Calculations on Sc replacing Al paired with O replacing N (Sc_Al–O_N) in wurtzite AlN (charge 0, spin 1/2, about C1 symmetry, nucleus: Al with 3 N at 1.89 to 1.92 Å and 1 O at 1.96 Å, 2.94 Å from the atom with the most spin) with PBEsol on HSE06 geometries (remark: the isotropic part lacks core polarization) yield an a_iso(²⁷Al) of 122 MHz and a ²⁷Al anisotropic hyperfine constant b (A∥ = a + 2b) of 13.2 MHz.